Computed values

TaWMo2P4 [Pmm2]
functional: LDA+SOC
density of states within about 0.2 eV of the Fermi level: 0.387 states/eV per atom

MnLi2Sn [Fm-3m]
functional: DFT (PBE)
density of states within about 0.2 eV of the Fermi level: 0.506 states/eV per atom
mean Fermi velocity: 5.114 10⁵ m/s
spin polarisation near the Fermi level: -43.38 %
largest spin moment on one atom: 3.892 μB
shear modulus (Hill average): 23.04 GPa
Young's modulus (Hill average): 57.92 GPa

MoN [P63/mmc], -1.6% biaxial strain in the (10-10) plane
functional: r2SCAN meta-GGA
density of states within about 0.2 eV of the Fermi level: 0.358 states/eV per atom

hcp Li
functional: r²SCAN+rVV10
density of states within about 0.2 eV of the Fermi level: 0.456 states/eV per atom
mean Fermi velocity: 8.440 10⁵ m/s

hcp Cd [P63/mmc], -1.5% biaxial strain in the (10-10) plane
functional: DFT (PBEsol)
density of states within about 0.2 eV of the Fermi level: 0.236 states/eV per atom
mean Fermi velocity: 13.54 10⁵ m/s
mean in-plane stress, positive in tension: -1.740 GPa

AgO [No. 131], -0.8% (001) biaxial strain
functional: DFT (PBE)
density of states within about 0.2 eV of the Fermi level: 0.450 states/eV per atom
mean Fermi velocity: 3.505 10⁵ m/s
energy relative to the unstrained cell: 0.665 meV/atom
mean in-plane stress, positive in tension: -0.797 GPa

GdHf2Ge2 [No. 139]
functional: DFT (PBE)
density of states within about 0.2 eV of the Fermi level: 0.891 states/eV per atom
spin polarisation near the Fermi level: -8.72 %
largest spin moment on one atom: 6.797 μB

MoGeSi [No. 107], ε_[001] = -0.75%, uniaxial
functional: r2SCAN meta-GGA
density of states within about 0.2 eV of the Fermi level: 0.080 states/eV per atom

PtTe2 [P-3m1]
functional: DFT (PBEsol)
density of states within about 0.2 eV of the Fermi level: 0.423 states/eV per atom

InSn2N [P63/mmc]
functional: LDA+SOC
remark: doubtful
density of states within about 0.2 eV of the Fermi level: 0.381 states/eV per atom

TmCd [Pm-3m]
functional: r2SCAN meta-GGA
remark: doubtful: the average over energy may be far from the value at the Fermi level itself, and can even change the other way
density of states within about 0.2 eV of the Fermi level: 3.981 states/eV per atom
mean Fermi velocity: 1.085 10⁵ m/s
spin polarisation near the Fermi level: -86.66 %

Zr4TaC5 [I4/mmm]
functional: DFT (PBE)
density of states within about 0.2 eV of the Fermi level: 0.198 states/eV per atom